{"formula": "monolayer of MoS2, then modified (S replaced by 2 O: 5.7 per nm²)", "case": "recoil ejection of SO3 from the surface, kick along the outward normal to the group SO3 as a whole with ligands that it shared with its neighbours, which has 1 S-O and 1 O-Mo bonds to the surface and whose S lies 0.71 Å below the highest atom, 1.40 nm² cell at 0 K, one trajectory after a recoil of 2.007 eV", "xc": "r²SCAN molecular dynamics", "remark": "may be off, as the trajectory didn't conserve energy well", "out-of-plane translational kinetic energy of the SO3 group at time 29.04 fs [eV]": 0.80, "out-of-plane translational kinetic energy of the SO3 group at time 74.04 fs [eV]": 0.44, "out-of-plane translational kinetic energy of the SO3 group at time 122.04 fs [eV]": 0.36, "out-of-plane translational kinetic energy of the SO3 group at time 179.04 fs [eV]": 0.33, "out-of-plane translational kinetic energy of the SO3 group at time 236.04 fs [eV]": 0.31}